When one CO molecule in a-C:H network whose H atomic fraction is 36% (represented by C₉₆H₅₄) (energetically preferred site in one glass model, centered 2.9 Å from the nearest atom of the unperturbed network, closest approach C–H at 2.68 Å) is calculated with PBE0-D3(BJ) on r2SCAN+rVV10 geometries (remark: not checked against measurements; the glass is a bond-switching model; for the intact gas, which may also react with the glass), the dissolution energy (referenced to the free gas, negative if favorable) is -0.37 eV.

When Y_Si in beta-silicon nitride (charge 0, spin 1/2, about Cs symmetry, nucleus: Y with 5 N at 2.08 to 2.84 Å, part of the defect, 2.17 Å from the atom with the most spin) is calculated with HSE06 (remark: the isotropic part lacks core polarization), the isotropic HFCC of ⁸⁹Y is 7.61 MHz and the anisotropic ⁸⁹Y hyperfine parameter b (A∥ = a + 2b) is -1.98 MHz.

We ran ωB97M(2) with measured sublimation enthalpies and rev-vdW-DF2's formation energy of the solid on the reaction TaCp(CO)4(g) + 5/2 SiH2Cl2(g) → TaSi2(s) + 1/2 SiCl2(g) + 5/2 C2H2(g) + 4 CO(g) + 1/2 H2(g) + 4 HCl(g) (remark: the same calculation in ωB97M-V missed its lab check) and found that its ΔH(298 K) of reaction is 9.78 eV.

We ran r²SCAN on Ge on Al's site next to N on O's site in α-Al2O3 in R-3c (charge 0) and found that its QTAIM charge of a single O atom 2.9 Å away from the defect centre is -1.58 e, its mean Bader charge on 2 O atoms at 3.0 Å from the defect centre is -1.69 e, its QTAIM charge of a single Al atom 3.2 Å away from the defect centre is 2.52 e, its QTAIM charge of a single O atom 3.3 Å away from the defect centre is -1.68 e and its QTAIM charge of a single O atom 3.4 Å away from the defect centre is -1.68 e.

We ran RPBE//rev-vdW-DF2 on the reaction Ni(Me-amd)2(g) + 2 SiH3N(CH3)2(g) → NiSi2(s) + 2 HMe-amd(g) + 2 CH3NCH2(g) + 3 H2(g) (HMe-amd: N,N'-dimethylacetamidine, Me-amd: N,N'-dimethylacetamidinate) (remark: this method missed its lab check, putting depositions too far uphill) and found that its reaction energy (electronic) is -0.03 eV, its ΔG_rxn (200 °C, each gas at 1 bar) is -2.68 eV, its ΔG_rxn (300 °C, each gas at 1 bar) is -3.18 eV and its ΔG_rxn (400 °C, each gas at 1 bar) is -3.69 eV.

We ran r2SCAN+rVV10 on rescaled r2SCAN geometries on interstitial F in RhAl in Pm-3m (most stable site, F next to 2 Al, F taken from HF with release of H2) (remark: not checked against measurements) and found that its dissolution energy neglecting zero-point vibrations is 3.66 eV and its dissolution energy with r2SCAN zero-point correction is 3.61 eV.

When the gas-phase dissociative ionization e⁻ + AlH2Et → AlHEt⁺ + H + 2 e⁻ is calculated with ωB97M-V//ωB97X-D3(BJ) (remark: not checked against measurements), the thermochemical onset at 0 K is 10.03 eV.

When the reaction Pb(OH)₄(g) + e⁻ → Pb(OH)₃(g) + OH⁺(g) + 2e⁻ is calculated with CCSD(T)//ωB97X-D3(BJ) (remark: not checked against measurements), the thermochemical onset at 0 K is 15.54 eV.